r²SCAN gives CrNbB (Pnma, no. 62) a DOS at the Fermi level of 0.40 per eV per atom.
r²SCAN predicts that Rh3FeHf4 (P4/mmm, no. 123) has a ⟨V_Bader⟩(Hf) of 13.6 Å³, a ⟨V_Bader⟩(Fe) of 17.5 Å³ and a ⟨V_Bader⟩(Rh) of 21.1 Å³.
r²SCAN predicts that Sc5Y3S8 (R-3m, no. 166) has an Y 4d partial density of states at the Fermi level per eV per Y atom of 0.67, a Sc 3d partial density of states at the Fermi level per eV per Sc atom of 1.03 and a S 3p partial density of states at the Fermi level per eV per S atom of 0.073.
r²SCAN gives Ga3Ca2Ge (Pmm2, no. 25) a mean atomic volume of 22.6 Å³ per atom.